Simulation summary

Q: What does r2SCAN+D3(BJ) give for As at the Se position (As$_{\mathrm{Se}}$) (site 2 of 4) in In$_5$Ga$_3$Te$_4$Se$_4$ in P3m1 (sublattice concentration 1/12)?
A: The ΔE$_{sub}$ is 1.22 eV.

Q: What does HSE06 give for Bi at the Sn position (Bi$_{\mathrm{Sn}}$) in Ba$_2$CaSnSe$_4$ in P2/m (sublattice concentration 1/4) (remark: doubtful: it includes the strain energy of another functional's geometry)?
A: The ΔE$_{sub}$ is 1.21 eV.

Q: What does LDA give for Br at the S position (Br$_{\mathrm{S}}$) (next to 4 Sn and 2 Sr) in SrSnS$_2$ in Pmc2$_1$ (sublattice concentration 1/16) (remark: doubtful: it includes the strain energy of another functional's geometry)?
A: The ΔE$_{sub}$ is 0.21 eV.

Task: estimate the r2SCAN result for Cl at the O position (Cl$_{\mathrm{O}}$) (site 1 of 4) in Ba$_4$Ru$_3$O$_{10}$ in Cmce (sublattice concentration 1/20).
Answer: ΔE$_{sub}$ 1.77 eV

Task: estimate the r2SCAN+SOC result for Ca at the Mg position (Ca$_{\mathrm{Mg}}$) (site 1 of 4) in Mg$_9$In$_2$Al in P4/mmm (sublattice concentration 1/36) (remark: doubtful: it includes the strain energy of another functional's geometry).
Answer: ΔE$_{sub}$ -0.05 eV

Task: estimate the LDA result for S at the O position (S$_{\mathrm{O}}$) in Cs$_2$Rb$_2$OBr$_2$ in I4/mmm (sublattice concentration 1/5) (remark: doubtful: it includes the strain energy of another functional's geometry).
Answer: ΔE$_{sub}$ 1.35 eV

Task: estimate the PET-OMat-S (machine-learned potential) result for Mn at the Hf position (Mn$_{\mathrm{Hf}}$) in dihafnium sulfide in P6$_3$/mmc (sublattice concentration 1/16).
Answer: ΔE$_{sub}$ 1.49 eV

Task: estimate the r2SCAN result for Sr at the K position (Sr$_{\mathrm{K}}$) in KTe$_3$O$_6$F in R$\bar{3}$ (sublattice concentration 1/4).
Answer: ΔE$_{sub}$ -0.54 eV